Computed values

CaLiSb [Pnma] by r²SCAN+rVV10 -> density 3.85 g/cm³, energy above the convex hull of competing phases -90 meV per atom, E_coh 3.32 eV atom⁻¹
Cd2MgGeTe4 [I-4] by r²SCAN -> density 4.84 g/cm³, energy above the convex hull of competing phases 106 meV per atom, E_coh 2.56 eV atom⁻¹
TiTaP2 [R-3m] by r²SCAN -> density 7.20 g/cm³, energy above the convex hull of competing phases 406 meV per atom, E_coh 5.62 eV atom⁻¹, DOS(E_F) 0.59 per eV per atom
RbK2SeF [Pna21] by r²SCAN -> density 3.07 g/cm³, energy above the convex hull of competing phases 14 meV per atom, E_coh 3.10 eV atom⁻¹
HgK2Te [Fm-3m] by r²SCAN+rVV10 -> density 4.90 g/cm³, E_coh 2.17 eV atom⁻¹
Ce3La6N10 [R3m] by r²SCAN -> density 6.96 g/cm³, energy above the convex hull of competing phases -6 meV per atom, E_coh 5.94 eV atom⁻¹
Cd4TeSe3 [P-43m] by r²SCAN+rVV10 -> density 5.66 g/cm³, energy above the convex hull of competing phases 11 meV per atom, E_coh 2.65 eV atom⁻¹
TcSn3Zr12O32 [Fmm2] by r²SCAN -> density 6.23 g/cm³, energy above the convex hull of competing phases 59 meV per atom, E_coh 6.85 eV atom⁻¹
Al3Pt17Fe10 [P-1] by r²SCAN -> density 15.36 g/cm³, E_coh 5.59 eV atom⁻¹, DOS(E_F) 0.49 per eV per atom
Al6Ca2O11 [P42/mnm] by r²SCAN -> density 3.92 g/cm³, energy above the convex hull of competing phases 27 meV per atom, E_coh 6.29 eV atom⁻¹
Ti2Ag3C [P-3m1] by r²SCAN -> density 7.80 g/cm³, E_coh 4.63 eV atom⁻¹, DOS(E_F) 0.498 per eV per atom
YRu2Si2 [I4/mmm] by r²SCAN -> density 6.97 g/cm³, energy above the convex hull of competing phases -172 meV per atom, E_coh 6.18 eV atom⁻¹, DOS(E_F) 0.42 per eV per atom